DFT results

crystal, symmetry, case, functional, remark, result
Mo2Ta2C3(001) surface, "C2/m, monoclinic", thickness t = 5.2 Å, PBEsol+DMFT, -, maximum long-time d-shell magnetic moment in the paramagnetic phase 0.142 μ_B; maximum equal-time d-shell moment 1.758 μ_B; quasiparticle mass enhancement 1.114
RhLaP, "P63/mmc, hexagonal", "selenium substituting for phosphorus, sublattice concentration 1/8", r2SCAN-L, doubtful: the cell isn't fully relaxed, average DOS within approximately ±0.4 eV of the Fermi level 0.724 states/eV per atom
MnMo5Nb6, "Immm, orthorhombic", "neutral molybdenum-site vacancy (site 3 of 3), 24-atom supercell, referenced to the pure elements", hybrid DFT (HSE06), doubtful: it includes the strain energy of another functional's geometry, E_f 2.99 eV
RbCl2, I4/mmm, "neutral Rb interstitial, 30-atom cell, Rb-rich", DFT (r2SCAN), doubtful: this method may have relaxed the cell to another structure than the given one, E_f -2.55 eV
FeCa3O, "Pm-3m, cubic", -, PET-OMat-S (machine-learned potential), -, compression modulus 40 GPa
Cd2KCsP2(11-20) surface, "P-3m1, trigonal", thickness t = 8.8 Å, hybrid DFT (HSE06), -, calculated bandgap 1.65 eV
Sc2IrAl, P4/mmm, -, OFR2, -, average DOS within approximately ±0.2 eV of the Fermi level 0.473 states/eV per atom; ⟨v_F⟩ 4.918 10⁵ m/s
ReSeTe, "F-43m, cubic", -, WC, doubtful: the gap is so narrow that the bands may be crossed or inverted, calculated bandgap 0.04 eV
InMo3S3, "P63/m, hexagonal", -, PET-MAD-S 1.6 (machine-learned potential), -, compression modulus 41 GPa
Zn2Au2LaBa, "P-3m1, trigonal", -, DFT-PBEsol, -, average DOS within approximately ±0.4 eV of the Fermi level 0.693 states/eV per atom
BaAuSb, P63/mmc, "neutral Sb vacancy, 24-atom cell", hybrid DFT (HSE06), -, calculated HOMO-LUMO energy gap ΔE_HL 0.000 eV
NbTa3C2N2, "P-6m2, hexagonal", "neutral carbon-site vacancy, 32-atom simulation cell", hybrid DFT (HSE06), -, average DOS within approximately ±0.4 eV of the Fermi level 0.363 states/eV per atom
Zr3GeO8, I-42m, "Ca substituting for Zr (8-fold site), 1 in 6", DFT-PBEsol, -, net spin magnetization integrated over the cell 2 μ_B; largest atomic spin magnetic moment 0.187 μ_B
AlGa6TiAs8, "P1, triclinic", pair in the far arrangement, HISS, doubtful, calculated largest energy gap near the Fermi level 0.502 eV
Ga4Se4TeS, Pmm2, -, DFT (r2SCAN), -, enthalpy of formation -0.66 eV atom⁻¹
BiSb5S2Te7, "P1, triclinic", "tin substituting for antimony (site 2 of 5), sublattice concentration 1/10", rVV10, -, substitution energy -0.18 eV
SnTiS4(110) surface, "Imma, orthorhombic", thickness t = 10.0 Å, DFT (LDA), -, E_vac − E_CBM 5.47 eV
Hf3Zr2C5, I4/mmm, "neutral Hf vacancy (site 2 of 2), 50-atom cell", DFT (r2SCAN), -, average outward movement of the atoms coordinating the defect site 0.133 Å; largest displacement of a host atom 0.138 Å
HfCu2SSe2(001) surface, "C2/m, monoclinic", thickness t = 19.9 Å, r2SCAN+D3(BJ), -, E_vac − E_CBM 3.77 eV
AlB2-type zirconium boride(10-11) surface, "P6/mmm, hexagonal", thickness t = 8.6 Å, r2SCAN+SOC, -, surface energy 2.93 J m-2
NiCu2O3(100) surface, "Pmmn, orthorhombic", thickness t = 7.9 Å, DFT-PBEsol, not the ground state; doubtful, E_vac − E_F 4.98 eV
MoTaSi, -, "film, in (010) orientation,, ~12 Å thick ({100} of the parent tetragonal lattice), outermost Ta replaced by Ti", DFT-PBEsol, -, mean NN distance 2.519 Å; distance between the outermost atomic planes 10.42 Å; minimum distance d_min from a substitution site to any atom in the rest of the slab 2.531 Å
Ni5Ir, "Cm, monoclinic", -, PET-OMat-S (machine-learned potential), -, average volume per atom 11.6 A^3/atom
Mn4GaAl5, C2/m, -, DFT (r2SCAN), -, enthalpy of formation -0.23 eV atom⁻¹